DFT results

[LDA] NbVCu2Ge4 (P4mm): D(E) averaged from about 0.4 eV below to about 0.4 eV above E_F = 0.339 states/eV per atom
[PBEsol] YSc7 (Fm-3m), La substituting for Y, 1 in 4: D(E) averaged from about 0.4 eV below to about 0.4 eV above E_F = 1.731 states/eV per atom
[r2SCAN] CuPSe (Pnma), Ni substituting for Cu, 1 in 8: D(E) averaged from about 0.4 eV below to about 0.4 eV above E_F = 0.268 states/eV per atom
[AM05] Sn2GeTe3Se (Cm): D(E) averaged from about 0.4 eV below to about 0.4 eV above E_F = 0.382 states/eV per atom